Computed values

NH$_{2}$NH* on PF$_{3}$-precovered Ru(0001), 2.9 PF$_{3}$ nm⁻², 1.02 nm² surface supercell by RPBE//rev-vdW-DF2 (remark: the same calculation in rev-vdW-DF2 missed its lab check on clean surfaces) → E$_{f}$ (vs. NH$_{3}$(g), H$_{2}$(g)) 1.01 eV, adsorption energy difference from the bare surface (positive if weaker) -0.08 eV